Simulation summary

Within r²SCAN+rVV10, a vacuum-separated ZrO2 (001) slab containing 2 cation layers and constructed from the monoclinic structure (space group P21/c) (with 2 × (O replaced by 2 F) on each face per 27 Å² cell) (remark: the same calculation in HSE06 missed its lab check; the k-mesh can miss a band edge) is found to have an ionisation potential from the bulk valence band maximum averaged over the two faces of 9.71 eV.

Within DFT-PBEsol, Cl solute at the (11-21)[1-100] symmetrical tilt grain boundary in hcp Ru (one solute atom per 0.84 nm²) (remark: only its sign in r2SCAN was checked against measurements) is found to have a Rice-Wang ΔW_sep per solute, no solute migration to a better surface site after cleavage (< 0 embrittling) of -4.70 eV.

Within PBEsol ΔSCF on r²SCAN+rVV10 geometries, a Si atom (in C4H12NSi; bonded to N and 2 C, and to O of the surface) of the adsorbed product of the step O-H* + SiMe2(NMe2)2 → O-SiMe2(NMe2)* + HNMe2 on α-cristobalite SiO2(101) slab with single (Q3) silanols at a coverage of 4.9 nm⁻² (coverage 0.61 per nm²) (remark: its lab check passed, but had no case like this; the product may have lower forms) is found to have a Si 2p3/2 core ionization energy (relative to the vacuum level of the surface with no adsorbate, calibrated using one experimental peak) of 106.95 eV and a Si 2p3/2 relative binding energy (substrate line set to zero) of -1.45 eV.

The reaction Si-O + NH3 → Si-NH2 + H-O of one molecule with one Si-O bond in fluorosilicate glass (SiOF) with 7% F (modelled as Si36F8O68) (at one 1.62 Å bond picked as typical, with the attacked Si bonded to 4 O, and the leaving O to 2 Si at an angle of 142° to the bond) was studied in r²SCAN+rVV10 (remark: the glass is a bond-switching model), where its calculated zone-centre energy gap of the cell prior to the molecule's arrival equals 6.45 eV, its calculated supercell band gap at Γ with the unreacted molecule nearby equals 5.92 eV, its calculated HOMO–LUMO gap of the transition-state cell at Γ equals 5.17 eV and its calculated supercell band gap at Γ in the product state equals 5.65 eV.

Within TASK on r²SCAN geometries, SnO2:Ta (P42/mnm, 2.08% of Sn sites, [Ta] = 5.7×10²⁰ cm⁻³) (periodic array of neutral dopants, at the undoped r2SCAN lattice, no spin-orbit coupling) (remark: the same calculation in HSE06 missed its lab check) is found to have a m_opt,∥c (undoped host, RBA, matched electron concentration) of 0.317 m_e and an optical mass tensor component normal to c for undoped host bands rigidly filled to the same electron density of 0.383 m_e.

gaseous PhCN (name: benzonitrile) was studied in B2GP-PLYP-D3(BJ)//ωB97X-D3(BJ) (remark: not checked against measurements), where its vertical detachment energy (VDE) of the anion equals 0.08 eV.

A neutral Ga atom on In's site in clean InN(10-10) (1.61 nm² cell) was studied in r²SCAN+rVV10, where its mean bond distance from Ga in the top atomic layer to neighbouring host atoms equals 1.89 angstrom, its avg. Ga-host bond length (Ga in atomic layer 2) equals 1.96 angstrom, its average Ga–host bond length for Ga in the third atomic layer equals 1.98 angstrom, its mean length of the Ga atom's bonds to the host (in the fourth atomic layer) equals 1.98 Å and its average bond length between a Ga atom in the sixth atomic layer and its host neighbors equals 1.98 angstrom.

Mn at the coincidence interface of Rh(111) with Si-terminated 3C-SiC(111) (one solute atom per 0.75 nm², matched at 4:3 surface cells, rotated by 30°, SiC strained by 0.7% and 0.7%) was studied in RPBE (remark: the same calculation in r2SCAN missed its lab check; an idealized interface, with no sites tried inside the SiC; the conductor would break within itself first; includes a transfer of charge that parted faces wouldn't have), where its change in Griffith work of interfacial separation per solute atom (Rice-Wang, negative if embrittling), solute on the SiC fracture surface equals 0.59 eV.

Within CCSD(T)//ωB97X-D3(BJ), the gas-phase ion-pair formation e⁻ + IrHF2 → IrF2⁺ + H⁻ + e⁻ (remark: not checked against measurements) is found to have a reaction threshold energy from thermochemistry at 0 K of 12.63 eV.

Within PBEsol + Boltzmann transport with a constant mean free path, LuCoGa5 in P4/mmm, no. 123 (r2SCAN structure) (remark: the same calculation in r2SCAN missed its lab check; the mean Hall coefficient's sign depends on the scattering that is assumed) is found to have an ordinary Hall coefficient R0 at 295 K in a weak field parallel to a (negative for electron-like carriers) of 1.77 ×10⁻¹⁰ m³/C, a normal Hall coefficient at 295 K in a weak magnetic field parallel to c (negative for n-type conduction) of -2.32 ×10⁻¹⁰ m³/C and a direction-averaged ordinary low-field Hall coefficient RH at 295 K (negative for electrons) of 0.407 ×10⁻¹⁰ m³/C.

Within CCSD(T)//ωB97X-D3(BJ), the GaCl(OH2) + Cl⁻ channel of DEA to gaseous GaCl2(OH2) (remark: not checked against measurements) is found to have a reaction threshold energy from thermochemistry at 0 K of -1.25 eV.

Within rev-vdW-DF2, the reaction EtCpH* → (EtCp)* + H* on Ni/Si-terminated NiSi(111) (EtCpH: 1-ethylcyclopentadiene) is found to have a breaking C-H bond distance at the TS of 1.52 angstrom, a rigid-slab imaginary frequency at the first-order saddle point, given as a positive number of 536 cm-1, a net Bader charge of the adsorbate at the transition state of -1.54 e and a ZPE correction to the forward barrier of -0.18 eV.

Within r²SCAN ΔSCF, the O_i–Sn_In center in indium gallium zinc oxide in P2/m, no. 10 (Ga and Zn ordered in rows, charge +1, on the In site with 6 O at 2.15 to 2.21 Å and the O site with 1 Ga at 1.94 Å and 3 In at 2.21 to 2.23 Å, atom: O with 1 O at 1.45 Å, 1 Sn at 2.06 Å and 1 In at 2.14 Å, bonded to the defect's own O) (remark: such values missed their lab check) is found to have an oxygen 1s core-electron binding energy minus its value at the same site in the defect-free lattice of 2.42 eV, an O 1s core-level shift with respect to the site-averaged pristine bulk value of 2.31 eV, an initial-state O 1s binding-energy shift with respect to the corresponding site in the pristine crystal of 2.06 eV and a ΔEB(O 1s) due to final-state effects (vs. the same site in the pristine host) of 0.36 eV.

An O atom (bonded to 1 In, 1 Ga and 1 Zn; 2.55 Å from the defect) at interstitial H (charge -1; as H on metal; nearest metals Ga at 1.6 Å, Ga at 2.4 Å, In at 2.4 Å, Zn at 2.5 Å and Zn at 3.2 Å) in amorphous indium gallium zinc oxide with an atomic ratio of In:Ga:Zn = 1:1:2 was studied in DFT-r2SCAN (remark: such values missed their lab check; a learned potential made the glass; usually not the lowest form at this charge; the sign means little, as η is near 1), where its C_Q (e²qQ/h) of ¹⁷O equals -5.03 MHz and its quadrupolar asymmetry parameter ηQ equals 0.93.

wurtzite Al0.75Sc0.25N with zirconium substituted on 6.25% of cation sites and a compensating cation-vacancy concentration of 2.08% of cation sites ((0001) film at 0% biaxial strain, one quasi-random Al32Sc12Zr3N48 cell) was studied in r²SCAN+rVV10, where its volume per cation equals 22.92 Å^3, its c/a axial ratio equals 1.506, its u_avg (wurtzite internal parameter) equals 0.4037 and its mean biaxial stress (tension positive) equals 0.0 GPa.

the Se–Pb pair (neutral atoms, isolated) (lowest electronic state found) was studied in scalar-relativistic r²SCAN, where its relative energy E_rel of the second-lowest vs. the lowest electronic configuration found at 0.35 Å equals 0.56 eV, its relative energy E_rel of the second-lowest vs. the lowest electronic configuration found at 0.4 Å equals 0.45 eV, its relative energy E_rel of the second-lowest vs. the lowest electronic configuration found at 0.5 Å equals 0.35 eV, its relative energy E_rel of the second-lowest vs. the lowest electronic configuration found at 0.6 Å equals 0.06 eV, its relative energy E_rel of the second-lowest vs. the lowest electronic configuration found at 0.7 Å equals 0.07 eV and its relative energy E_rel of the second-lowest vs. the lowest electronic configuration found at 0.8 Å equals 0.50 eV.

Within r²SCAN+rVV10, (Zn, Ti)-codoped w-GaN with Zn on 12.5% and Ti on 12.5% of cation sites (stress-free, one quasi-random Ga36Zn6Ti6N48 cell, single domain) (remark: this method missed its lab check) is found to have a piezoelectric tensor component d33 of 4.3 pm/V, a piezoelectric tensor component d31 of -2.0 pm/V, a piezoelectric tensor component d15 of -2.9 pm/V and a substrate-clamped piezoelectric response d33,f along c of 2.97 pm/V.

(Sr, Ti)-codoped w-AlN with Sr on 4.17% and Ti on 4.17% of cation sites (stress-free, one quasi-random Al44Sr2Ti2N48 cell) was studied in r²SCAN+rVV10, where its theoretical density equals 3.423 g/cm^3, its effective polar-mode frequency perpendicular to the c-axis equals 641 cm-1 and its effective polar phonon frequency along c equals 553 cm-1.

perovskite SrTiO3 with 2 Gd for Sr and 1 Sr vacancy in 8 formula units (lowest arrangement found, stress-free, space group Pmm2, pseudocubic axes a ≤ b ≤ c, single domain at 0 K and fixed strain) was studied in DFT (LDA) (remark: the same calculation in r2SCAN+rVV10 missed its lab check; the cell is polar, so this may be a frozen ferroelectric's response; omits the quantum motion that keeps real SrTiO3 non-polar), where its avg. static dielectric constant κ equals 63.9, its static relative permittivity along the a axis equals 79.9, its εb(0) equals 84.0 and its static dielectric constant along c equals 27.8.

Hf-site Y in O-enriched Mo(110)/m-HfO2(010)/Mo(110) (+5.6 O/nm²) (3.0 Å from the electrode's outer plane at interface 1, in the monoclinic HfO2, at a site bonded to 7 O, 9.4×10¹³ per cm²) was studied in DFT-PBEsol (remark: one site in one model; includes another atom's leaving its site; another form of the defect shifts it differently; only its sign was checked against measurements), where its electron barrier shift (positive for an increase in effective work function) equals 0.04 eV.

Within r²SCAN+rVV10, B2H6 on 4H-SiC(0001) terminated by one H atom per surface Si atom (coverage 1.02 per nm², intact) is found to have a total Bader charge summed over the adsorbate atoms, net of nuclear charge of -0.01 e and an adsorption-induced vacuum level shift of 0.00 eV.

Within scalar-relativistic MP2, the Ga–Ir pair (neutral atoms, isolated) (lowest electronic state found, relative to the separate atoms) (remark: not checked against measurements) is found to have a pair interaction energy at an interatomic distance of 0.9 Å of 287.4 eV.

the Cd–Sn pair (neutral atoms, isolated) (lowest electronic state found, head-on collision, by centre-of-mass energy) was studied in scalar-relativistic MP2 (remark: not checked against measurements), where its distance of closest approach r0 at E = 1 eV equals 2.208 angstrom, its distance of closest approach r0 at E = 3 eV equals 2.019 angstrom, its distance of closest approach r0 at E = 10 eV equals 1.761 angstrom, its distance of closest approach r0 at E = 30 eV equals 1.510 angstrom, its distance of closest approach r0 at E = 100 eV equals 1.235 angstrom and its distance of closest approach r0 at E = 300 eV equals 0.981 angstrom.

the gas-phase dissociation Ni(MeCp)F → NiF + MeCp was studied in PBE0-D3(BJ)//ωB97X-D3(BJ) (remark: not checked against measurements), where its BDE at 0 K equals 3.63 eV.

A Ga atom (neighbours O at 1.80, 1.84, 1.87 and 1.87 Å; nearest metal Zn at 2.93 Å; 4.58 Å from the defect) at an O vacancy (charge +1; the missing O was bonded to 2 Ga and 1 Zn; nearest metals Ga at 1.8 Å, Zn at 2.5 Å, Ga at 2.7 Å, Zn at 3.6 Å and Ga at 3.7 Å) in amorphous Ga-Zn-O with Ga:Zn = 1:1 was studied in HSE06 on r²SCAN geometries (remark: a learned potential made the glass; this form is never the stable one in HSE06), where its s-channel spin population in the atom's projector augmented-wave sphere equals 0.003 electrons, its α minus β p-electron population in the atom's PAW sphere equals 0.004 electrons and its atomic d spin population ρd within the PAW radius equals 0.001 electrons.

Within scalar-relativistic ωB97M-V, an isolated pair of neutral He and Zn atoms (lowest electronic state found, classical scattering by the repulsive part of the potential, by centre-of-mass energy) (remark: not checked against measurements) is found to have a diffusion cross section at 100 eV of 1.25 Å², a diffusion cross section at 300 eV of 0.586 Å², a diffusion cross section at 1000 eV of 0.230 Å² and a diffusion cross section at 3000 eV of 0.0831 Å².

An O atom (bonded to C; one of 6 alike) of gaseous dicobalt hexacarbonyl tert-butylacetylene (CCTBA) (isolated molecule) was studied in HSE06 ΔSCF on r²SCAN+rVV10 geometries, where its O 1s binding energy (referenced to the vacuum level, calibrated to one measured line) equals 539.48 eV and its oxygen 1s core-electron binding energy shift (ΔCEBE) from O bonded to 2 H in gaseous H2O equals -0.42 eV.

A C atom (bonded to O and Ru, and to 2 Mo of the surface) of intact adsorbed RuCpEt(CO)2 on Mo(110), with half a layer of O in threefold hollows (2×1) (coverage 0.89 per nm²) was studied in r²SCAN+rVV10, where its C–O bond length equals 1.24 angstrom, its C–Ru bond length equals 1.91 angstrom, its d_min(C_ads–Mo_surf) equals 2.26 angstrom, its distance from C to the farthest surface Mo atom bonded to it equals 2.43 angstrom and its height relative to the topmost heavy atom of the surface before adsorption equals 0.9 angstrom.

A F_i center in C54 titanium disilicide in Fddd, no. 70 (in the lowest form on its migration path) was studied in DFT-r2SCAN (remark: a rival form or path lies close; not checked against measurements), where its defect relaxation volume equals 15.3 Å^3.

Within transition-state theory on optB88-vdW//r²SCAN+rVV10, the reaction Hf(MeCp)2Me(OMe) → C14H19HfO* + H* (by C-H scission; Hf(MeCp)2Me(OMe) = methoxo(methyl)bis(methylcyclopentadienyl)hafnium) on bare tungsten(110) (1.13 nm² cell, gas at 10 Pa) (remark: r2SCAN+rVV10 missed its lab check on sticking probabilities; crowded by its periodic images; the adsorbed molecule has a nearly broken bond; with estimated vibrations) is found to have an Arrhenius activation energy of the reaction from the adsorbed state at 250 °C of 0.12 eV and a lg(k/s⁻¹) for the reaction starting from the adsorbed state, 250 °C of 12.3.

Within r²SCAN+rVV10, the band of the O-H stretch of weakly hydrogen-bonded OH bonded to Ga (2 modes per cell) on hydroxylated β-Ga2O3(010), with 5.8 terminal OH and 5.8 bridging OH per nm² (1.4 nm² cell) is found to have an avg. bond length (stretching bonds) of 0.966 angstrom and a H···O hydrogen-bond length of 2.25 angstrom.

B2 RuGa in Pm-3m, no. 221 was studied in r²SCAN (VASP) (remark: not checked against measurements), where its areal ballistic conductance for transport normal to the (001) plane equals 1.24 ×10¹⁵ S/m², its areal ballistic conductance for transport normal to the (110) plane equals 1.29 ×10¹⁵ S/m², its areal ballistic conductance for transport normal to the (111) plane equals 1.30 ×10¹⁵ S/m² and its average Sharvin conductance per unit area over all plane orientations equals 1.29 ×10¹⁵ S/m².